DFT results

- FeB-type hafnium monosilicide(010) surface, 3.8 Å film: DFT (PBE) N(E) within ~0.2 eV of E_F 0.616 states/eV per atom
- CSi3 [R3m, no. 160]: DFT (PBEsol) N(E) within ~0.2 eV of E_F 0.224 states/eV per atom, Fermi-surface average of v_F 8.080 10⁵ m/s
- Ti2CuAl [Pmmm], (110) surface, 9.3 Å film: DFT (PBE) N(E) within ~0.2 eV of E_F 1.175 states/eV per atom
- NbWS4 [Pm, no. 6], two-dimensional crystal, 4 layers: DFT (r2SCAN) N(E) within ~0.2 eV of E_F 0.436 states/eV per atom
- In3AuSn [Cm]: DFT (PBEsol) N(E) within ~0.2 eV of E_F 0.372 states/eV per atom
- Nb2S3Te [Pmn21, no. 31], two-dimensional crystal, 4 layers: PBE+D3(BJ) N(E) within ~0.2 eV of E_F 0.750 states/eV per atom
- Zr2Fe [I4/mcm], (101) surface, 10.4 Å film: WC N(E) within ~0.2 eV of E_F 1.243 states/eV per atom
- Ni3Fe, slab model of the (111) surface, about 8 Å thick, with Pd for the outermost Ni: DFT (PBEsol) (remark: doubtful) N(E) within ~0.2 eV of E_F 0.953 states/eV per atom, spin polarization near the Fermi level -12.47 %, largest local spin magnetic moment μ_spin 2.966 μB
- TiNbO4 [Imm2, no. 44]: DFT (PBEsol) N(E) within ~0.2 eV of E_F 0.599 states/eV per atom
- HfSTe [P3m1, no. 156], two-dimensional crystal, 1 layer: DFT (LDA) N(E) within ~0.2 eV of E_F 0.250 states/eV per atom
- PdPtTe2(001) surface [C2/m, no. 12], 13.6 Å film: DFT (PBE) N(E) within ~0.2 eV of E_F 0.644 states/eV per atom
- L10 NiFe [P4/mmm], (110) surface, 7.0 Å film: DFT (r2SCAN) N(E) within ~0.2 eV of E_F 0.911 states/eV per atom, spin polarization near the Fermi level -69.41 %, largest local spin magnetic moment μ_spin 3.112 μB
- Ni2GeSi [Pmm2]: DFT (PBEsol) N(E) within ~0.2 eV of E_F 0.323 states/eV per atom, Fermi-surface average of v_F 5.720 10⁵ m/s
- AuCuSn2(11-20) surface [P-6m2, no. 187], 10.8 Å film: DFT (PBE) N(E) within ~0.2 eV of E_F 0.423 states/eV per atom
- CoSnCl6 [R3, no. 146], two-dimensional crystal, 2 layers: DFT (LDA) N(E) within ~0.2 eV of E_F 0.815 states/eV per atom, spin polarization near the Fermi level -99.86 %, largest local spin magnetic moment μ_spin 2.442 μB
- RuCuAl4 [I422], (100) surface, 12.0 Å film: vdW-DF-C09 N(E) within ~0.2 eV of E_F 0.506 states/eV per atom